Computed values

crystal  system  functional  remark  ΔGPC relative to isolated reactants (T = 25 °C) [kJ mol⁻¹]
water-induced Si–O bond scission in aqueous SiF3-OSiH3 (a molecular model of SiO2)  no further explicit waters, etchant at 1 mol/L, associative path  PBE0-D3(BJ)/SMD//B3LYP-D4  this method missed its lab check  17.8
cleavage of the Ge–Ge bond in the Ge cluster model Ge(GeH3)(OH)2-GeH3 by aqueous OH⁻  no further explicit waters, etchant at 1 mol/L, associative path  LC-ωPBE-D3(BJ)/SMD//B3LYP-D4  this method missed its lab check; with so few waters the separated reactants lie too high, so the etchant seems too reactive  -26.9
the aqueous cleavage of the B-O bond of B(OH)2-OSi(OH)3 (a cluster model of borosilicate glass) by water  2 further explicit waters, in pure water, associative path  r2SCAN-D4/SMD//B3LYP-D4  this method missed its lab check  3.6
the aqueous cleavage of the Al-N bond of AlCl2(H2O)-NH2 (a cluster model of AlN) by H3PO4  3 further explicit waters, etchant at 1 mol/L, a path on which the metal first binds the new group  ωB97M-V/SMD//B3LYP-D4  this method missed its lab check; includes the metal's uptake of water; the metal may hold too few waters  -46.8
H2O2-mediated Hf–O bond cleavage in Hf(OH)3–OAl(OH)2(H2O) in water, a cluster model of doped or mixed HfO2, with the O–O bond of H2O2 retained  with 3 extra explicit water molecules and 1 M etchant, route where the new group first attaches to the metal  LC-ωPBE-D3(BJ)/SMD//B3LYP-D4  this method missed its lab check; includes the metal's uptake of water; the metal may hold too few waters; forms with a further bridge, which can be much lower, were left out  -71.4
aqueous HO2⁻ etch step that breaks the Si-O bond of the SiO2 model cluster Si(OSiH3)3-OH but not the etchant's O-O bond  3 additional explicit water molecules, 1 M etchant, associative mechanism  ωB97M-V/C-PCM//B3LYP-D4  this method missed its lab check  15.7